crystal	case	method	remark	result
F-covered Ru(10-10) at a coverage of 8.7 F atoms/nm², starting from the clean surface	reaction HF(g) → F(surface) + 1/2 H2(g), in-plane supercell area: 0.92 nm2	RPBE//r2SCAN+rVV10	r2SCAN+rVV10 missed its lab check; its electronic state is in doubt; r2SCAN+rVV10's magnetism here may be an artefact	average ΔE of reaction over the coverage range from zero to the present coverage -0.11 eV
the gas-phase ligand exchange Ti(N(CH3)2)3Cp + AlCl3 → Ti(N(CH3)2)2CpCl + Al(N(CH3)2)Cl2	-	PBE0-D3(BJ)//ωB97X-D3(BJ)	not checked against measurements; the saddle lies below the separated products	singlet TS enthalpy relative to isolated reactants (T = 298 K) -129.0 kJ mol⁻¹
an O dangling bond (backed by one Si) with added H near the interface of amorphous SiO2 on monolayer MoS2	0.5 Å into the amorphous SiO2 from interface 1	HSE06+D3(BJ)	one site in one model	net spin polarization N↑ − N↓ in charge state 0 0.00 μ_B
bare NiSi(010), in the setting Pnma, whose b is the shortest axis	N atom (in C8H24N4Ta; bonded to 2 C and Ta, and to Si of the surface) of reacted Ta(NMe2)5 (split into C8H24N4Ta (on Ni and Si) and C2H6N (on Ni and Si)), coverage 0.44 per nm²	r2SCAN+rVV10	the thin slab distorts; the surface is metastable, as it has a lower form; other products may be lower	shortest N–C bond 1.47 Å; longest N-C bond distance 1.49 Å; bond length d(N-Ta) 2.18 Å; length of the N-Si bond to the substrate 1.91 Å; vertical distance above the highest heavy atom of the adsorbate-free surface 1.9 Å
cleavage of the Ge–Si bond by aqueous NH2O⁻ in the Ge(SiH3)3-SiH3 cluster model of SiGe	3 more waters included explicitly, 1 mol dm⁻³ etchant, proceeds directly with no adduct	LC-ωPBE-D3(BJ)/SMD//B3LYP-D4	this method missed its lab check; no saddle was found, so a constrained structure stands in for it	Gibbs free energy change from the isolated reactants to the first transition state, where the germanium–oxygen bond forms and the germanium–silicon bond breaks, at 25 °C 161.4 kJ mol⁻¹
otherwise saturated H/Si(001)-(2×1) surface	reaction C3H7* → H* + C3H6(g) (β-hydride elimination; the group's β H atom goes to the Si atom that bore the alkyl) at the two atoms of one dimer (Si-C3H7 and Si-H), computational cell spanning 2.36 nm^2	RPBE//r2SCAN+rVV10	not checked against measurements	reaction barrier 3.17 eV; activation barrier for the reverse reaction, starting from the adsorbed products 2.19 eV
adsorbed H2 on Mo(321) with preadsorbed Br at 7.2 atoms/nm²	periodic surface cell of 1.11 square nanometres	rev-vdW-DF2	this method missed its lab check on clean surfaces	ΔE_ads (negative for stable adsorption) -0.22 eV
gaseous Ru(EtCp)Et(CO)2	name: dicarbonyl(ethyl)(ethylcyclopentadienyl)ruthenium	G0W0@ωB97X-D3(BJ)//ωB97X-D3(BJ)	not checked against measurements	binding energy of the occupied level numbered 19 from the HOMO, degenerate sets counted once 18.1 eV; binding energy of the occupied level numbered 20 from the HOMO, degenerate sets counted once 18.3 eV; binding energy of the occupied level numbered 21 from the HOMO, degenerate sets counted once 18.4 eV; binding energy of the occupied level numbered 22 from the HOMO, degenerate sets counted once 18.5 eV; binding energy of the occupied level numbered 23 from the HOMO, degenerate sets counted once 19.4 eV; binding energy of the occupied level numbered 24 from the HOMO, degenerate sets counted once 20.7 eV